Computed values

DFT (PBEsol) predicts that ordered ZnS0.5Se0.5 in P3m1 (under biaxial strain of -1.2% in the (0001) plane) has a cell volume per atom of 20.5 A^3/atom. DFT (PBE) gives Fe2Co7Pd in P3m1 an E_form of 0.08 eV/atom. GLLB-SC gives AlN in P6_3/mmc a computed energy gap of 4.03 eV. As measured, AlN (P63mc) has a band gap of 6.1 eV (direct). DFT (PBE) predicts that V2IrC2 in Cmcm has a lattice parameter a of 3.060 Å, a b of 9.677 Å and a c of 13.76 Å.